Task: estimate the LDA result for a (11-20)-oriented rhombohedral NiPt surface (space group #166) (6.7 Å thick film).
Answer: E$_{surf}$ 2.6 J m-2

Q: What does PBE give for a (11-20)-oriented rhombohedral ZrNbC$_2$ surface (space group #166) (6.5 Å thick film)?
A: The E$_{surf}$ is 3.1 J m-2.

Task: estimate the PET-OMAD-S (machine-learned potential) result for a (11-20)-oriented hexagonal SnAl$_2$ surface (space group #180) (11.2 Å thick film).
Answer: E$_{surf}$ 0.6 J m-2

Q: What does optB88-vdW give for the (001) surface plane of monoclinic ZnSnO$_3$ (zinc tin trioxide) (space group #12) (12.0 Å thick film) (remark: doubtful: it includes the strain energy of another functional's geometry)?
A: The E$_{surf}$ is 0.9 J m-2.

Task: estimate the PBEsol result for a (010)-oriented orthorhombic Ge$_2$N$_2$O surface (space group #36) (11.6 Å thick film).
Answer: E$_{surf}$ 1.6 J m-2

Task: estimate the PET-MAD-S 1.6 (machine-learned potential) result for the (0001) surface of ZrTi3 (space group P63/mmc) (7.0 Å film).
Answer: E$_{surf}$ 2.1 J m-2

Task: estimate the LDA result for a (11-20)-oriented trigonal InGaNAs surface (space group #156) (7.6 Å thick film) (remark: doubtful: it includes the strain energy of another functional's geometry).
Answer: E$_{surf}$ 0.6 J m-2

Task: estimate the rigid-ion Morse (force field) result for a (110)-oriented tetragonal SnSiO$_4$ surface (space group #141) (4.6 Å thick film).
Answer: E$_{surf}$ 2.1 J m-2

Q: What does LDA give for a (11-20)-oriented beta-disodium disulfide surface (4.5 Å thick film) (remark: doubtful: it includes the strain energy of another functional's geometry)?
A: The E$_{surf}$ is 0.4 J m-2.

Q: What does LDA give for a (001)-oriented C54-titanium disilicide surface (8.6 Å thick film) (remark: doubtful: it includes the strain energy of another functional's geometry)?
A: The E$_{surf}$ is 2.3 J m-2.

Task: estimate the MACE-MPA-0 (machine-learned potential) result for a (11-20)-oriented rhombohedral InAlAsSb surface (space group #160) (6.5 Å thick film).
Answer: E$_{surf}$ 0.4 J m-2

Task: estimate the WC result for the (110) surface plane of orthorhombic LaSb$_2$ (lanthanum diantimonide) (space group #64) (6.6 Å thick film) (remark: doubtful: it includes the strain energy of another functional's geometry).
Answer: E$_{surf}$ 0.8 J m-2

Q: What does r2SCAN give for a (110)-oriented cubic LiRh$_2$As surface (space group #225) (8.3 Å thick film)?
A: The E$_{surf}$ is 1.1 J m-2.

Task: estimate the LDA result for a (100)-oriented tetragonal yttrium dicarbide surface (space group #139) (7.2 Å thick film) (remark: doubtful: it includes the strain energy of another functional's geometry).
Answer: E$_{surf}$ 1.6 J m-2

Q: What does PET-MAD-S 1.6 (machine-learned potential) give for the (100) surface plane of tetragonal Cu$_3$Si (tricopper silicide) (space group #139) (3.6 Å thick film)?
A: The E$_{surf}$ is 1.5 J m-2.

Task: estimate the PET-OMAD-S (machine-learned potential) result for a (100)-oriented orthorhombic WMo$_3$N$_2$ surface (space group #44) (4.2 Å thick film).
Answer: E$_{surf}$ 2.1 J m-2